Relaxed structures from a DFT study of these cases:
- bulk wurtzite Ga0.67Sc0.33N; ordered alloy with zigzag chains of the rarer cation, stress-free
- bulk rock-salt TiC; stress-free
- a shorted capacitor of wurtzite Ga0.67Sc0.33N (0001) between C-ended TiC(111) electrodes; 8 cation planes thick, ordered alloy with zigzag chains of the rarer cation, rock-salt TiC strained to fit the film, single domain

They can include metastable forms, forms that only their symmetry keeps from distorting, and reference structures, such as a clean host or a free molecule. Many lattices were held, and may come from another functional. Learned potentials proposed many of the starting structures, and made any amorphous part.

A periodic stack of film and electrode (16 C, 16 Ga, 24 N, 8 Sc and 12 Ti atoms), relaxed in r2SCAN+rVV10 with its third lattice vector free:
76
Lattice="5.7246 0 0 -2.8623 4.9581 0 -1.5034 -2.2874 30.1152" pbc="T T T"
Ga 2.914 1.731 0.2
N -0.11 -0.02 1.878
N 0.093 3.217 1.936
N 2.944 1.751 2.079
Sc 1.903 -0.019 2.503
Ga -0.897 1.645 2.564
Ga 1.917 3.328 2.601
N -0.977 1.737 4.52
N 1.865 3.234 4.544
N 1.989 -0.003 4.633
Ga 2.892 1.683 5.136
Sc -0.03 0.005 5.184
Ga 0.021 3.278 5.163
N 2.96 1.755 7.095
N 0.094 3.207 7.113
N -0.053 0.003 7.287
Sc 1.999 0.004 7.722
Ga -0.94 1.695 7.765
Ga 1.928 3.264 7.761
N -1.005 1.759 9.709
N 1.857 3.201 9.707
N 2.02 0.002 9.831
Sc -0.028 0.001 10.292
Ga 2.888 1.687 10.354
Ga 0.024 3.275 10.355
N 2.949 1.754 12.293
N 0.089 3.212 12.3
N -0.06 0.005 12.422
Sc 1.984 0.007 12.908
Ga -0.944 1.691 12.937
Ga 1.926 3.273 12.938
N -1.023 1.77 14.879
N 1.858 3.207 14.88
N 2.016 0.017 15.037
Sc -0.046 0.018 15.454
Ga 0.026 3.271 15.522
Ga 2.884 1.708 15.566
N 0.094 3.208 17.446
N 2.94 1.768 17.536
N -0.058 0.037 17.551
Sc 1.969 -0.016 18.024
Ga -0.919 1.684 18.167
Ga 1.931 3.332 18.16
C 4.416 -1.225 20.109
C -1.127 2.242 20.144
C 1.857 -1.297 20.175
C 3.132 -0.588 20.195
Ti -1.251 0.544 21.501
Ti -2.664 3.052 21.5
Ti 1.698 0.388 21.639
Ti 0.252 2.942 21.754
C -2.648 1.324 22.736
C 0.236 1.262 22.8
C 1.656 -1.171 22.873
C -1.192 -1.147 22.885
Ti 0.218 -0.337 24.136
Ti 3.1 -0.343 24.148
Ti -1.205 2.121 24.133
Ti 1.664 2.12 24.116
C 0.231 2.924 25.347
C -2.631 2.932 25.393
C -1.203 0.488 25.504
C 1.656 0.489 25.514
Ti -1.198 -1.217 26.588
Ti 1.664 -1.215 26.581
Ti -2.636 1.278 26.642
Ti 0.22 1.287 26.89
N 3.072 -1.922 27.903
C 0.173 -0.487 28.109
C 3.109 -0.58 28.181
C 0.322 -1.903 28.29
C 0.334 0.58 29.093
N -2.536 -0.384 29.574
Sc 1.291 2.565 29.708
N -2.263 2.7 29.673
Ga -1.379 1.023 30.108
